Calculated properties

Task: estimate the DFT (r2SCAN) result for NbZnGaAl (101) (I-4m2, #119).
Answer: surface energy 1.8 J/m²

Task: estimate the DFT (r2SCAN) result for Hf2BN (P-6m2, #187).
Answer: density 12.80 g/cm³, energy above competing phases 41 meV/atom, cohesive energy 7.29 eV/atom and states at Fermi level 0.32 per eV per atom

Q: What does r2SCAN+rVV10 give for Rb2GeCl4 (010) (Pnma, #62)?
A: The surface energy is 0.2 J/m².

Task: estimate the r2SCAN+D4 result for TiNbTe4 (P21/m, #11).
Answer: density 6.59 g/cm³, energy above competing phases 13 meV/atom and states at Fermi level 0.51 per eV per atom

Q: What does r2SCAN+rVV10 give for AgCuZrTe3 (C2/m, #12)?
A: The formation energy is -0.6 eV per atom.

Q: What does DFT (r2SCAN) give for InAlO3 (R-3, #148)?
A: The computed band gap is 3.4 eV.

Q: What does DFT (r2SCAN) give for the (118) surface of Sc2Sn3Bi (I41/amd)?
A: The surface energy is 0.7 J/m².

Task: estimate the r2SCAN+rVV10 result for FeHfTe (F-43m, #216).
Answer: net magnetic moment 0.0 μB per atom

Q: What does DFT (r2SCAN) give for Zr4SnC3 (P63/mmc, #194)?
A: The formation energy is -1.0 eV per atom.

Q: What does DFT (r2SCAN) give for DySF (P4/nmm, #129)?
A: The formation energy is -3.4 eV per atom.

Task: estimate the DFT (r2SCAN) result for TiFe2Ni8Ga4Ge (201) (P4/mmm, #123).
Answer: surface energy 1.9 J/m²

Task: estimate the r2SCAN+U result for Ca2FeCrO5 (Pmc21, #26).
Answer: volume 12 Å³ per atom

Q: What does DFT (r2SCAN) give for ThMgPN (P4/nmm)?
A: The formation energy is -1.5 eV per atom.

Task: estimate the r2SCAN+rVV10 result for Ca2Th2AsSe3 (I4/mmm).
Answer: density 6.82 g/cm³, energy above competing phases 103 meV/atom, cohesive energy 5.45 eV/atom and states at Fermi level 0.46 per eV per atom

Q: What does DFT (r2SCAN) give for HfN2 (100) (Pa-3, #205)?
A: The ionization potential is 2.8 eV.

Task: estimate the HSE06+D3 result for LiCuMgGeS4 (I-4, #82).
Answer: net magnetic moment 0.0 μB per atom

Q: What does r2SCAN+D4 give for Li6AlTa24Se49 (Cm)?
A: The exfoliation energy is 5.2 meV/Å² and the exfoliation energy without the dispersion term is 1.4 meV/Å².

Task: estimate the DFT (r2SCAN) result for CuVMoTeO8 (P-1, #2).
Answer: density 4.41 g/cm³ and cohesive energy 4.99 eV/atom

Task: estimate the DFT (r2SCAN) result for CsPt5Ga8 (P4/mbm, #127).
Answer: volume 20 Å³ per atom

Task: estimate the DFT (r2SCAN) result for V3Mo2Re4N8 (Pmn21, #31).
Answer: volume 10 Å³ per atom

Q: What does r2SCAN+rVV10 give for HgF2·H2O (P4/nmm, #129)?
A: The net magnetic moment is 0.0 μB per atom.

Task: estimate the DFT (r2SCAN) result for CsK3 (P63/mmc).
Answer: formation energy 0.0 eV per atom

Task: estimate the r2SCAN+rVV10 result for Li2LuBiTe4 (P2/m).
Answer: volume 28 Å³ per atom

Q: What does DFT (r2SCAN) give for ScCoGe (101) (Pnma, #62)?
A: The adsorption energy of whole CH4 in r2SCAN is -0.21 eV.

Task: estimate the r2SCAN+rVV10 result for In2TiO5 (Pnma, #62).
Answer: computed band gap 2.8 eV

Q: What does DFT (r2SCAN) give for La2Ni2Al (Immm, #71)?
A: The net magnetic moment is 0.0 μB per atom.

Q: What does r2SCAN+rVV10 give for CdSiP2 (100) (P41212, #92)?
A: The ionization potential is 5.5 eV.

Task: estimate the r2SCAN+rVV10 result for ScCr6Te8 (P-3m1, #164).
Answer: net magnetic moment 1.5 μB per atom

Task: estimate the r2SCAN+U+rVV10 result for MgMn2Si4O12 (P-1, #2).
Answer: largest atomic moment 3.28 μB, magnetisation 0.00 T and lead of parallel spins over the best other order -49 meV per magnetic atom

Task: estimate the r2SCAN+rVV10 result for LiAgF6 (P-31c, #163).
Answer: volume 13 Å³ per atom

Q: What does DFT (r2SCAN) give for YCu4P2 (P42/mnm, #136)?
A: The formation energy is -0.6 eV per atom.

Q: What does r2SCAN+rVV10 give for Rb7SrCe3GdS12 (P2, #3)?
A: The volume is 29 Å³ per atom.